DFT results

crystal	symmetry	system	functional	density [g/cm³]	mean distance to the nearest neighbour [Å]
L12 PdFe3	Pm-3m	AFM, alternating (111) planes	PBEsol	9.616	2.550